{"compound": "α-quartz SiO₂", "system": "hydrogen interstitial defect (Hᵢ), q = -1", "method": "DFT (r2SCAN)", "Q_Si (Bader, single atom at r = 3.3 Å from the defect centre) [e]": 3.23, "Q_Si (Bader, single atom at r = 3.6 Å from the defect centre) [e]": 3.23, "Q_Si (Bader, single atom at r = 4.6 Å from the defect centre) [e]": 3.22}